Simulation summary

We ran r²SCAN on tetragonal InWTi₂ (P4/mmm) (partner: Zn(0001), face: (1 1 0)) and found that its work of adhesion to Zn(0001) by r2SCAN is 2.16 J/m², its wetting ratio with Zn(0001) by r2SCAN is 2.78 and its energy of the interface with Zn(0001) by r2SCAN is 0.35 J/m².
When Mn2Fe3Ge (P63/mmc) (partner: Zn(0001), face: (0 0 1)) is calculated with r²SCAN, the work of adhesion to Zn(0001) by r2SCAN is 2.88 J/m².
We ran r²SCAN on hexagonal Cr₇C₃ (P6₃mc) (partner: Zn(0001)) and found that its work of adhesion to Zn(0001) by r2SCAN is 2.49 J/m² and its wetting ratio with Zn(0001) by r2SCAN is 3.20.
When hexagonal InNi₃ (partner: Zn(0001)) is calculated with r²SCAN, the work of adhesion to Zn(0001) by r2SCAN is 2.24 J/m², the wetting ratio with Zn(0001) by r2SCAN is 2.87 and the energy of the interface with Zn(0001) by r2SCAN is -0.20 J/m².